{"formula": "cubic Rb₂PbCl₆", "sg": "Fm3̄m", "xc": "r2SCAN+rVV10", "Pb s-orbital contribution to the top of the valence band [%]": 0.0}
{"formula": "trigonal PbMg₂Cl₆", "sg": "P3̄1m", "xc": "r2SCAN+rVV10", "Pb s-orbital contribution to the top of the valence band [%]": 20}
{"formula": "Na2PbCl4", "sg": "P4/mmm", "xc": "r2SCAN+rVV10", "Pb s-orbital contribution to the top of the valence band [%]": 30}